a mean-field microkinetic model on rev-vdW-DF2 (worse than guessing on published processes) predicts that thermal ALD of Rh on Rh(111) from Rh(Me-amd)(CO)2, then NH3 (doses: 10 Pa for 2 s then 100 Pa for 10 s, with 5 s purges, Me-amd: N,N'-dimethylacetamidinate) (remark: this model missed its lab check; the model has no sink for the precursor's carbon, so any that stays limits growth; unlimited, CVD-like growth from an endless supply of gas, with solid C favoured) has a net Rh deposition per ALD cycle at 400 °C of 28 atoms/nm².